Calculated properties

low-quartz SiO2 (0001) surface covered with geminal silanols at 9.7 OH groups per nm², etch step (*O)SiF3 + COF2(g) → *OCOF + SiF4(g) (COF2 breaking the last Si-O back bond; once the site has reacted with 1 HF), 1.44 nm² cell by rev-vdW-DF2//r2SCAN+rVV10 (remark: not checked against measurements; includes a rearrangement after desorption) → desorption energy of the gas-phase product -0.31 eV